DFT results

PET-OMat-S (machine-learned potential) gives ScTiRu intermetallic (space group Pmmm) (remark: without LO-TO splitting) a highest Γ-point phonon frequency of 318 1/cm.
PBEsol predicts that Hf2Cu2GeSiAs2 (space group P-4m2) has a bulk modulus K of 138 GPa.
BLYP gives Cr₅Si (chromium silicide) (space group Cmmm) an electronic density of states near the Fermi level (within about 0.2 eV) of 0.469 states/eV per atom.
PBEsol gives Rb4Al5In (space group Imm2) (+1% biaxial strain in the (001) plane) an atomic volume of 33.0 Å³/atom.
PET-OMAD-S (machine-learned potential) gives Ag2Cu4Al (space group Imm2) a frequency of the lowest Γ-point optical mode (negative values denote imaginary frequencies) of 68.48 1/cm.
HSE06 predicts that MgY2Ag (space group I-4m2) (remark: doubtful: it includes the strain energy of another functional's geometry) has a ΔEf of -0.12 eV per atom.
HSE06 predicts that Ba₃Nb₂ZrO₉ (barium niobium zirconium oxide) (space group P3̄m1) has an electronic density of states near the Fermi level (within about 0.4 eV) of 0.199 states/eV per atom.
PBEsol predicts that In₄SbSe₃ (space group I4/mmm) (+1% equibiaxial strain in (001)) has an electronic density of states near the Fermi level (within about 0.2 eV) of 0.361 states/eV per atom, a ΔE vs. the undeformed cell of 1.769 meV per atom and an average in-plane stress (tensile positive) of 1.178 GPa.
r²SCAN predicts that Au3InBi (space group P3m1) (+2% biaxial strain in the (0001) plane) has an atomic volume of 23.5 Å³/atom.
PBEsol predicts that Rb₂LiAuH₆ (rubidium lithium gold hydride) (space group I4/mmm) (-1% [100] uniaxial strain) has an atomic volume of 15.2 Å³/atom.
revTPSS predicts that SrMoW5S8 (space group P1) has a theoretical bandgap of 0.00 eV.
HSE06 gives Sc₄AuCu₂Ga intermetallic (space group R3̄m) an atomic volume of 18.4 Å³/atom.
MACE-MPA-0 (machine-learned potential) gives MnCo₂Pd₈ intermetallic (space group C2/m) an atomic volume of 14.7 Å³/atom.
r²SCAN predicts that HfSiC₂ (space group R3m) (+0.75% [0001] uniaxial strain) has an energy at which optical absorption first reaches 10 per micrometre of 2.021 eV, a 589 nm reflectivity of 34.94 %, a refractive index at 589 nm of 3.800, an extinction coefficient at 589 nm of 0.569, a refractive index at 193 nm of 2.704 and an extinction coefficient at 193 nm of 1.942.
WC predicts that PbCa₃O₄ (lead calcium oxide) (space group Pm3̄m) has an atomic volume of 14.7 Å³/atom.
r2SCAN+rVV10 gives sulphur dioxide (space group P4₂/mnm) an electronic density of states near the Fermi level (within about 0.2 eV) of 0.102 states/eV per atom and a total-energy difference E − E_Aea2 of 1155 meV per atom.
PBEsol predicts that MnNi3Ga2 (space group P-3m1) (spins 120° spiral) has a net spin moment of 0.00 μ_B/atom.
HSEsol gives Rb₃CoH₆ (rubidium cobalt hydride) (space group Fm3̄m) a theoretical minimum direct energy gap of 4.401 eV.
LDA gives PtNi₃Ge₂ (platinum nickel germanide) (space group P4mm) a ΔEf of -0.37 eV per atom.
PBEsol predicts that CaMn₂Sb₂ (calcium manganese antimonide) (space group P3̄m1) (+2% equibiaxial strain in (0001)) (remark: not the ground state) has an atomic volume of 23.3 Å³/atom.
GAM predicts that IGZO (space group R3m) (-1.5% equibiaxial strain in (112̄0)) (remark: doubtful) has a harmonic average of the effective mass of holes over crystal directions of 1.275 m_e.
vdW-DF2 predicts that Cr₄ZrSe₈ (chromium zirconium selenide) (space group P3̄m1) (ferromagnetic order) has an electronic density of states near the Fermi level (within about 0.4 eV) of 0.374 states/eV per atom, an electron spin polarization in an energy window around EF of 58.76 % and a largest atomic spin magnetic moment of 2.786 Bohr magnetons.
r²SCAN gives Sb2STe2 (space group Imm2) (on the lattice of In2STe2) a mean nearest-neighbour (NN) spacing of 2.703 Å and a mean radius of the first coordination shell around the antimony site of 2.509 Å.
SevenNet-l3i5 (machine-learned potential) gives CdCu3O4 (space group R-3m) an atomic volume of 10.5 Å³/atom.
rev-vdW-DF2 gives AgSbO₂ (space group Pma2) an a-axis length of 4.338 Å, a unit cell dimension b of 5.646 Å, a unit-cell parameter c of 5.140 Å, a mass density of 6.902 g cm⁻³ and a mean nearest-neighbour (NN) spacing of 2.062 Å.
optB88-vdW gives AuSi₄ (gold silicide) (space group Ccce) (remark: doubtful: the k-mesh, or the interpolation on it, may be too coarse) an electronic density of states near the Fermi level (within about 0.2 eV) of 0.415 states/eV per atom.
PBEsol gives monoclinic Ba₂BiTaO₆ (uniaxial ε_[010] = -4.5%, ε⊥ = 0) a longitudinal stress in uniaxial tension (+) or compression (−) of -10.67 GPa.
LDA gives FeAl (space group Pm-3m) (-0.8% biaxial strain in the (111) plane) a net spin moment of 0.28 μ_B/atom.
r2SCAN+rVV10 predicts that C4H5BrClN3 (space group P-1) (+3% biaxial strain in the (001) plane) has a ΔE vs. the undeformed cell of 1.342 meV per atom and an average in-plane stress (tensile positive) of 0.519 GPa.
rev-vdW-DF2 predicts that V₃S₂Te₄ (space group P3m1) (spin-paired calculation) has an atomic volume of 22.3 Å³/atom.
PET-OMat-S (machine-learned potential) predicts that Zr2TiGe6 (space group C222) has a frequency of the lowest Γ-point optical mode (negative values denote imaginary frequencies) of 77.41 1/cm.
TM gives MnCu₄ZnInGa (space group P4/mmm) an electronic density of states near the Fermi level (within about 0.2 eV) of 0.354 states/eV per atom, an electron spin polarization in an energy window around EF of -21.87 % and a largest atomic spin magnetic moment of 3.426 Bohr magnetons.